Relaxed structures from a DFT study of P on Ga's site at the As core of the 30° Shockley partial in GaAs (F-43m)

They can include metastable forms and reference structures, such as a clean host or a free molecule. Learned potentials proposed many of the starting structures, and made any amorphous part.

The defect in the dipole's cell (As288Ga287P, charge -2), relaxed in r2SCAN:
576
Lattice="21.4436 -19.6645 0.9696 20.3312 19.6645 -0.8532 0 0 16.0337" pbc="T T T"
As 12.519 9.453 -0.358
Ga 28.728 10.242 -0.289
As 17.187 6.126 -0.184
As 24.152 6.122 -0.155
Ga 19.507 6.937 -0.153
Ga 26.459 6.941 -0.209
As 19.491 9.394 -0.167
As 26.431 9.392 -0.213
Ga 14.847 10.241 -0.234
Ga 21.808 10.209 -0.163
As 14.867 12.697 -0.207
Ga 24.136 13.486 -0.159
Ga 17.231 3.668 -0.117
Ga 24.213 3.67 -0.101
As 21.819 12.666 -0.129
Ga 17.197 13.499 -0.136
As 24.177 15.944 -0.086
As 17.259 15.952 -0.051
Ga 19.592 16.78 -0.029
As 12.73 -0.43 0.078
Ga 15.032 0.395 0.051
Ga 26.857 -2.856 0.235
Ga 12.896 -2.872 0.276
As 29.297 -6.925 0.403
As 31.645 -3.577 0.392
Ga 10.686 -6.148 0.488
Ga 31.626 -6.059 0.494
As 10.622 -3.715 0.483
As 8.39 -6.991 0.592
Ga 6.163 -2.904 0.641
As 6.341 -0.415 0.728
Ga 34.003 -2.802 0.858
Ga 4.053 0.439 0.921
As 41.229 -0.422 1.086
Ga 38.943 0.415 1.154
As 4.292 2.896 1.217
As 34.167 -0.361 1.277
Ga 6.647 3.781 1.33
As 6.645 6.221 1.413
Ga 34.495 3.75 1.502
As 34.532 6.191 1.53
Ga 9.003 6.966 1.564
Ga 11.338 10.275 1.62
As 11.415 2.804 1.699
As 32.195 2.993 1.669
As 13.69 6.127 1.727
Ga 29.911 6.999 1.666
As 29.894 9.435 1.685
Ga 13.721 3.655 1.816
Ga 27.678 3.679 1.846
As 27.624 6.134 1.785
Ga 16.011 6.943 1.807
Ga 22.99 6.937 1.848
As 16.005 9.405 1.783
As 22.965 9.391 1.838
Ga 18.328 10.216 1.835
Ga 25.275 10.211 1.799
As 25.275 12.662 1.832
As 30.041 -0.405 1.949
As 18.423 2.854 1.906
As 25.38 2.855 1.906
Ga 20.733 3.667 1.916
As 20.678 6.122 1.858
As 18.348 12.674 1.869
Ga 20.669 13.493 1.885
Ga 23.047 16.787 1.942
As 23.212 -0.421 2.042
Ga 18.543 0.401 2.038
Ga 25.512 0.403 2.005
As 20.725 15.949 1.964
As 16.245 -0.417 2.064
Ga 11.529 0.342 2.087
As 18.744 -16.786 2.208
Ga 21.063 -15.962 2.177
As 21.036 -3.687 2.186
Ga 16.372 -2.867 2.2
Ga 23.347 -2.872 2.19
As 21.121 -13.505 2.255
Ga 16.506 -12.667 2.31
Ga 23.447 -12.693 2.267
As 16.505 -10.217 2.33
As 23.459 -10.232 2.295
Ga 18.815 -9.405 2.291
Ga 25.782 -9.411 2.344
As 18.787 -6.953 2.27
As 25.768 -6.953 2.312
Ga 14.145 -6.14 2.337
Ga 21.099 -6.14 2.258
As 14.079 -3.692 2.276
As 28.05 -3.673 2.284
Ga 30.372 -2.817 2.318
Ga 11.874 -9.421 2.443
Ga 28.094 -6.129 2.38
Ga 32.171 0.654 2.371
As 30.458 -10.225 2.494
As 11.851 -6.981 2.462
As 32.798 -6.915 2.537
Ga 7.244 -6.162 2.608
Ga 9.547 -2.853 2.555
As 7.258 -3.719 2.651
Ga 35.141 -6.139 2.756
As 35.195 -3.682 2.841
Ga 7.541 0.434 2.808
Ga 37.553 -2.884 2.932
As 2.889 -0.411 2.923
Ga 0.593 0.42 2.999
As 37.796 -0.431 3.141
Ga 35.513 0.371 3.242
As 9.642 -0.552 3.292
As 7.769 2.868 3.323
As 35.625 2.86 3.458
Ga 10.151 3.591 3.613
As 10.165 6.085 3.599
Ga 33.384 6.996 3.552
As 12.498 9.414 3.65
Ga 31.088 3.845 3.683
As 31.057 6.257 3.67
Ga 12.49 6.935 3.7
Ga 28.736 10.225 3.708
As 14.94 2.839 3.849
As 28.843 2.861 3.837
As 17.193 6.127 3.825
As 24.157 6.121 3.849
Ga 26.463 6.945 3.794
As 19.492 9.394 3.841
As 26.433 9.393 3.79
Ga 14.828 10.224 3.774
Ga 21.808 10.211 3.845
As 14.851 12.689 3.803
Ga 24.13 13.491 3.849
As 21.911 2.851 3.929
Ga 17.246 3.67 3.895
Ga 24.213 3.668 3.904
Ga 19.51 6.939 3.856
As 21.817 12.666 3.879
Ga 17.183 13.493 3.876
As 24.173 15.946 3.923
As 19.746 -0.418 4.045
Ga 22.042 0.398 4.032
Ga 28.911 0.382 3.974
As 17.241 15.949 3.967
Ga 19.573 16.78 3.982
As 12.843 -0.438 4.131
As 26.624 -0.42 4.053
Ga 15.118 0.386 4.088
As 22.208 -16.782 4.174
Ga 17.589 -15.962 4.23
Ga 24.545 -15.958 4.185
As 17.562 -3.688 4.202
As 24.526 -3.691 4.22
Ga 19.863 -2.87 4.177
As 17.648 -13.503 4.298
As 24.6 -13.497 4.28
Ga 19.962 -12.686 4.267
As 19.971 -10.228 4.294
Ga 15.35 -9.407 4.345
Ga 22.289 -9.415 4.296
As 15.323 -6.961 4.327
As 22.266 -6.959 4.273
Ga 17.625 -6.139 4.274
Ga 24.585 -6.144 4.301
Ga 12.943 -2.882 4.304
Ga 26.844 -2.864 4.252
Ga 26.924 -12.651 4.371
As 13.049 -10.234 4.421
As 26.951 -10.194 4.377
As 29.299 -6.916 4.415
As 31.66 -3.573 4.398
Ga 29.29 -9.389 4.471
Ga 10.713 -6.205 4.506
Ga 31.631 -6.054 4.502
As 10.68 -3.78 4.514
As 8.397 -6.999 4.586
Ga 6.15 -2.867 4.689
As 6.282 -0.399 4.801
Ga 34.042 -2.838 4.851
Ga 32.256 0.651 4.855
Ga 4.015 0.424 4.97
As 41.18 -0.419 5.104
Ga 38.888 0.416 5.19
As 4.239 2.88 5.229
As 34.382 -0.425 5.272
Ga 6.595 3.684 5.317
As 6.645 6.149 5.401
Ga 34.518 3.756 5.482
As 34.54 6.196 5.539
As 32.234 2.975 5.634
Ga 8.99 6.932 5.565
Ga 11.328 10.26 5.625
As 11.38 2.771 5.697
As 13.675 6.105 5.731
Ga 29.907 6.993 5.699
As 29.899 9.423 5.695
Ga 13.711 3.632 5.807
Ga 27.668 3.679 5.823
As 27.618 6.132 5.792
Ga 16.002 6.93 5.811
As 15.995 9.392 5.788
As 22.962 9.384 5.844
Ga 18.321 10.204 5.841
Ga 25.272 10.196 5.805
As 25.262 12.643 5.836
As 30.24 -0.346 5.945
As 18.44 2.854 5.915
As 25.372 2.853 5.915
Ga 20.745 3.669 5.926
As 20.682 6.122 5.865
Ga 22.993 6.933 5.854
As 18.34 12.661 5.874
Ga 20.66 13.483 5.89
Ga 23.024 16.774 5.944
Ga 18.61 0.403 6.049
Ga 25.473 0.4 6.041
As 20.708 15.938 5.968
As 16.337 -0.427 6.074
As 23.183 -0.424 6.068
Ga 11.626 0.335 6.135
As 18.728 -16.785 6.221
Ga 21.049 -15.959 6.191
As 21.031 -3.689 6.2
Ga 16.415 -2.878 6.21
Ga 23.341 -2.874 6.203
As 21.112 -13.501 6.267
Ga 16.511 -12.664 6.318
Ga 23.436 -12.683 6.283
As 16.506 -10.215 6.345
As 23.456 -10.223 6.309
Ga 18.816 -9.405 6.304
As 18.785 -6.952 6.285
As 25.773 -6.938 6.328
Ga 14.171 -6.168 6.345
Ga 21.097 -6.142 6.271
As 14.131 -3.722 6.28
As 28.071 -3.651 6.291
Ga 30.399 -2.778 6.318
Ga 11.893 -9.474 6.448
Ga 25.779 -9.396 6.368
Ga 28.103 -6.112 6.39
As 30.451 -10.251 6.498
As 11.892 -7.05 6.455
As 32.79 -6.927 6.545
Ga 7.234 -6.208 6.606
Ga 9.549 -3.037 6.572
As 7.231 -3.77 6.664
Ga 35.13 -6.144 6.773
As 35.175 -3.684 6.874
As 2.826 -0.425 6.936
Ga 7.34 0.407 6.897
Ga 37.527 -2.874 6.95
Ga 0.557 0.418 7.005
As 9.521 -0.639 7.16
As 37.715 -0.414 7.191
Ga 35.42 0.45 7.329
As 7.76 2.827 7.329
As 35.608 2.908 7.482
Ga 10.154 3.578 7.627
As 10.155 6.07 7.606
Ga 33.381 6.983 7.571
Ga 31.088 3.725 7.672
As 31.074 6.175 7.672
Ga 12.484 6.925 7.705
As 12.491 9.404 7.655
Ga 28.733 10.201 7.706
As 14.94 2.844 7.848
As 28.813 2.885 7.836
As 17.191 6.126 7.83
Ga 26.458 6.93 7.804
As 19.486 9.389 7.849
As 26.43 9.377 7.796
Ga 14.824 10.211 7.78
As 14.851 12.674 7.808
Ga 28.993 0.441 7.909
As 21.913 2.848 7.943
Ga 17.25 3.672 7.895
Ga 24.215 3.667 7.915
As 24.152 6.117 7.859
Ga 19.509 6.935 7.862
Ga 21.803 10.201 7.853
As 21.805 12.655 7.886
Ga 17.181 13.484 7.879
Ga 24.118 13.468 7.854
As 24.14 15.919 7.925
As 26.691 -0.407 8.032
As 17.241 15.94 7.964
Ga 19.569 16.773 7.989
As 12.947 -0.462 8.091
As 19.736 -0.42 8.088
Ga 15.193 0.399 8.057
Ga 22.029 0.396 8.065
As 22.194 -16.786 8.185
Ga 24.527 -15.958 8.207
As 17.564 -3.69 8.231
As 24.533 -3.681 8.23
Ga 19.865 -2.871 8.197
Ga 17.592 -15.957 8.251
As 17.645 -13.499 8.313
As 24.594 -13.502 8.29
Ga 19.96 -12.685 8.283
As 19.972 -10.227 8.307
Ga 22.29 -9.414 8.312
As 22.27 -6.956 8.286
Ga 17.622 -6.141 8.294
Ga 24.588 -6.136 8.314
Ga 12.985 -2.917 8.286
Ga 26.853 -2.854 8.254
Ga 26.934 -12.704 8.373
As 26.955 -10.233 8.38
Ga 15.344 -9.413 8.363
As 15.319 -6.964 8.355
As 29.293 -6.93 8.422
As 31.643 -3.58 8.41
As 13.04 -10.239 8.455
Ga 29.286 -9.407 8.475
Ga 10.74 -6.313 8.479
Ga 31.623 -6.063 8.511
As 10.758 -3.908 8.469
As 8.406 -7.041 8.57
Ga 6.111 -2.918 8.694
Ga 34.001 -2.803 8.875
As 6.151 -0.445 8.856
Ga 3.913 0.419 8.984
As 41.202 -0.429 9.122
Ga 38.925 0.413 9.18
As 4.233 2.864 9.239
As 34.169 -0.361 9.293
Ga 6.608 3.636 9.353
As 6.649 6.111 9.42
Ga 34.495 3.75 9.527
As 34.531 6.191 9.563
Ga 8.988 6.922 9.578
Ga 11.327 10.252 9.634
As 9.567 -0.647 9.72
As 11.415 2.801 9.701
As 32.194 2.996 9.69
As 13.683 6.124 9.737
Ga 29.912 6.993 9.682
As 29.895 9.428 9.699
Ga 13.729 3.662 9.81
As 27.623 6.132 9.802
Ga 16.009 6.938 9.819
As 15.996 9.397 9.798
Ga 18.32 10.206 9.85
Ga 25.27 10.187 9.809
As 25.263 12.63 9.837
As 18.427 2.853 9.924
As 25.38 2.855 9.926
Ga 20.736 3.664 9.933
Ga 27.678 3.678 9.864
As 20.676 6.116 9.874
Ga 22.988 6.927 9.864
As 22.959 9.376 9.852
As 18.334 12.663 9.885
Ga 20.654 13.477 9.9
As 30.042 -0.404 9.967
Ga 11.752 0.373 10.03
Ga 25.513 0.403 10.028
As 20.697 15.932 9.979
Ga 23.014 16.756 9.952
As 16.269 -0.416 10.121
As 23.212 -0.419 10.073
Ga 18.563 0.403 10.081
As 18.739 -16.788 10.233
Ga 21.059 -15.962 10.211
As 21.038 -3.687 10.214
Ga 16.397 -2.868 10.23
Ga 23.348 -2.869 10.214
As 21.116 -13.506 10.28
Ga 16.505 -12.668 10.334
Ga 23.443 -12.697 10.305
As 23.457 -10.236 10.321
Ga 18.814 -9.406 10.316
As 18.788 -6.954 10.299
As 25.768 -6.96 10.333
Ga 21.099 -6.14 10.282
As 14.106 -3.699 10.316
As 28.048 -3.674 10.301
Ga 30.37 -2.817 10.335
As 16.504 -10.218 10.359
Ga 25.783 -9.421 10.372
Ga 14.153 -6.15 10.365
Ga 28.091 -6.131 10.398
Ga 9.57 -3.022 10.398
Ga 32.172 0.655 10.389
As 30.449 -10.26 10.503
Ga 11.88 -9.439 10.482
As 11.863 -7.001 10.512
As 32.792 -6.933 10.551
Ga 7.252 -6.262 10.586
As 7.275 -3.842 10.601
Ga 35.133 -6.15 10.771
Ga 7.499 0.337 10.782
As 35.189 -3.691 10.858
Ga 37.546 -2.89 10.952
As 2.825 -0.446 10.985
Ga 0.554 0.412 11.048
As 37.788 -0.437 11.168
Ga 35.508 0.367 11.264
As 7.803 2.76 11.363
As 35.623 2.855 11.48
Ga 10.171 3.579 11.645
As 10.16 6.073 11.611
Ga 33.379 7.007 11.585
Ga 31.087 3.851 11.704
As 31.053 6.265 11.694
Ga 12.488 6.928 11.718
As 12.494 9.408 11.665
Ga 28.742 10.218 11.725
As 17.185 6.121 11.839
Ga 26.463 6.946 11.812
As 26.433 9.393 11.807
Ga 14.826 10.22 11.792
As 14.848 12.684 11.82
As 14.918 2.858 11.861
As 28.843 2.864 11.856
Ga 17.238 3.666 11.907
Ga 24.212 3.668 11.924
As 24.157 6.121 11.868
Ga 19.503 6.927 11.871
As 19.48 9.379 11.856
Ga 21.795 10.185 11.861
As 21.794 12.632 11.892
Ga 24.105 13.429 11.862
Ga 17.181 13.488 11.895
As 24.116 15.867 11.923
Ga 28.913 0.384 11.992
As 21.908 2.851 11.95
As 17.237 15.944 11.987
Ga 19.569 16.772 12.006
As 19.737 -0.417 12.091
As 26.628 -0.419 12.072
Ga 15.036 0.41 12.088
Ga 22.036 0.4 12.064
As 22.215 -16.792 12.205
Ga 24.568 -15.987 12.246
As 17.558 -3.684 12.24
As 24.529 -3.69 12.24
Ga 19.861 -2.869 12.205
As 12.721 -0.411 12.154
Ga 17.587 -15.964 12.253
As 17.647 -13.505 12.32
As 24.608 -13.522 12.309
Ga 19.96 -12.687 12.292
As 19.972 -10.23 12.316
Ga 22.289 -9.416 12.318
As 22.268 -6.96 12.294
Ga 17.62 -6.136 12.301
Ga 24.587 -6.144 12.318
Ga 12.911 -2.863 12.298
Ga 26.846 -2.863 12.27
Ga 26.948 -12.717 12.394
As 26.961 -10.242 12.387
Ga 15.345 -9.4 12.372
As 15.316 -6.953 12.363
As 29.298 -6.929 12.426
As 31.657 -3.579 12.413
As 13.042 -10.219 12.469
Ga 29.289 -9.405 12.482
Ga 10.672 -6.123 12.499
Ga 31.629 -6.062 12.515
As 10.618 -3.657 12.501
As 8.392 -7.008 12.6
Ga 6.104 -3.09 12.608
As 6.345 -0.698 12.733
Ga 34.039 -2.842 12.868
Ga 4.123 0.357 12.939
Ga 32.255 0.652 12.874
As 41.166 -0.429 13.149
Ga 38.879 0.414 13.221
As 34.376 -0.429 13.292
As 4.331 2.823 13.255
As 6.68 6.101 13.428
Ga 6.713 3.607 13.453
Ga 34.515 3.755 13.501
As 34.54 6.195 13.559
Ga 9.004 6.942 13.587
Ga 11.334 10.267 13.642
As 11.374 2.856 13.744
As 32.231 2.976 13.652
Ga 29.906 7.013 13.725
As 29.89 9.448 13.729
Ga 13.707 3.662 13.83
Ga 27.669 3.687 13.842
As 13.684 6.131 13.753
As 27.619 6.141 13.812
Ga 16.009 6.94 13.828
As 16.002 9.401 13.806
Ga 25.271 10.193 13.826
As 18.421 2.854 13.933
As 25.373 2.857 13.933
Ga 20.733 3.664 13.943
As 20.675 6.117 13.883
Ga 22.988 6.929 13.872
As 22.959 9.38 13.862
Ga 18.327 10.208 13.858
As 25.264 12.637 13.855
As 18.347 12.665 13.892
Ga 20.668 13.483 13.908
As 30.241 -0.348 13.961
As 20.726 15.939 13.984
Ga 23.049 16.768 13.965
As 16.232 -0.412 14.098
As 23.188 -0.423 14.088
Ga 11.41 0.413 14.101
Ga 18.538 0.403 14.068
Ga 25.477 0.403 14.06
As 18.731 -16.788 14.241
Ga 21.055 -15.965 14.213
As 21.033 -3.688 14.221
Ga 16.37 -2.864 14.227
Ga 23.343 -2.873 14.222
As 21.117 -13.507 14.286
Ga 16.51 -12.663 14.337
Ga 23.443 -12.69 14.305
As 23.461 -10.229 14.324
Ga 18.815 -9.404 14.322
As 18.786 -6.952 14.305
As 25.778 -6.947 14.336
Ga 21.097 -6.141 14.289
As 14.074 -3.683 14.305
As 28.074 -3.655 14.305
Ga 30.4 -2.78 14.334
As 16.506 -10.214 14.364
Ga 25.786 -9.408 14.37
Ga 14.139 -6.132 14.363
Ga 28.106 -6.117 14.403
As 30.457 -10.245 14.51
Ga 11.865 -9.396 14.473
As 11.835 -6.947 14.486
As 32.792 -6.922 14.561
Ga 7.241 -6.22 14.631
As 7.224 -3.795 14.643
Ga 9.45 -2.814 14.55
P 7.291 0.442 14.709
Ga 35.134 -6.141 14.79
As 35.178 -3.683 14.892
As 2.904 -0.43 14.932
Ga 37.53 -2.875 14.971
Ga 0.615 0.414 15.01
As 9.402 -0.462 15.206
As 37.709 -0.415 15.216
Ga 35.415 0.447 15.348
As 7.914 2.891 15.515
As 35.608 2.904 15.496
As 10.211 6.177 15.631
Ga 33.375 6.999 15.579
Ga 10.2 3.718 15.712
Ga 31.087 3.729 15.689
As 31.073 6.181 15.69
Ga 12.524 6.989 15.732
Ga 28.996 0.442 15.925
As 14.915 2.85 15.871
As 28.814 2.886 15.852
As 26.695 -0.408 16.046
As 21.908 2.85 15.959
As 19.716 -0.418 16.085
Ga 22.016 0.398 16.072
As 22.223 -16.789 16.196
Ga 24.57 -15.987 16.21
As 17.544 -3.684 16.236
As 24.538 -3.684 16.243
Ga 19.849 -2.87 16.207
Ga 17.59 -15.958 16.264
As 17.648 -13.5 16.327
As 24.613 -13.518 16.296
Ga 19.962 -12.685 16.296
As 19.975 -10.228 16.32
Ga 22.293 -9.413 16.322
As 22.273 -6.956 16.298
Ga 17.611 -6.135 16.303
Ga 24.593 -6.139 16.322
Ga 26.945 -12.689 16.368
As 26.959 -10.222 16.384
Ga 15.338 -9.401 16.373
As 15.305 -6.952 16.359
As 13.031 -10.218 16.454
Ga 29.291 -9.4 16.489
